Crystal	Symmetry	Case	Method	Remark	Result
HfTi4Se10	P-3m1	at 4.5 GPa	PBE+D3(BJ)	-	density of states N(E) averaged over approximately EF ± 0.4 eV 0.300 states/eV per atom
TaMo5N6	C2/m	+2.4% uniaxial strain along [010], other dimensions held	DFT (PBE)	-	density of states N(E) averaged over approximately EF ± 0.4 eV 0.441 states/eV per atom
MnPt3Ni2	P2/m	-	WC	-	density of states N(E) averaged over approximately EF ± 0.4 eV 1.316 states/eV per atom; spin polarization P close to the Fermi level 21.23 %; largest single-site spin moment (m_max) 3.306 Bohr magnetons
MnKH3	#221	ferromagnetic order	DFT (r2SCAN)	doubtful	density of states N(E) averaged over approximately EF ± 0.4 eV 0.217 states/eV per atom; spin polarization P close to the Fermi level -51.45 %
Nb4CAs3	#156	-	DFT (LDA)	-	density of states N(E) averaged over approximately EF ± 0.4 eV 0.500 states/eV per atom
Ge4Si5C5	#8	-1.2% uniaxial deformation along [100]	DFT (PBE)	-	density of states N(E) averaged over approximately EF ± 0.4 eV 0.157 states/eV per atom
Pd7Ge2Si2	#156	-	DFT (PBEsol)	-	density of states N(E) averaged over approximately EF ± 0.4 eV 0.328 states/eV per atom
Ta2NbCN2	Imm2	-	revTPSS	-	density of states N(E) averaged over approximately EF ± 0.4 eV 0.242 states/eV per atom
LaIr3GeSi	P6/mmm	-1.5% biaxial strain in the (0001) plane	DFT (PBE)	doubtful	density of states N(E) averaged over approximately EF ± 0.4 eV 0.297 states/eV per atom
SnInAu	#38	+1% uniaxial deformation along [001]	DFT (r2SCAN)	-	density of states N(E) averaged over approximately EF ± 0.4 eV 0.355 states/eV per atom; E_strain 0.289 meV atom⁻¹; σ (uniaxial, tension positive) 0.526 GPa
Nb2S3Se	#156	-	PBE+D3(BJ)	doubtful	density of states N(E) averaged over approximately EF ± 0.4 eV 0.687 states/eV per atom
Al3O4	#74	-	r²SCAN+rVV10	-	density of states N(E) averaged over approximately EF ± 0.4 eV 0.172 states/eV per atom